Computed values

Tl3TaS3Se (No. 160), Cd at the Tl position, on 1 of 12 sublattice sites by PBEsol -> net μ_spin per cell 0.983 Bohr magnetons, largest local magnetic moment (spin contribution) 0.227 Bohr magnetons
K5PdO2I (P4/mmm), neutral I vacancy, 36-atom cell by r²SCAN+D3(BJ) -> net μ_spin per cell 1 Bohr magnetons, largest local magnetic moment (spin contribution) 0.010 Bohr magnetons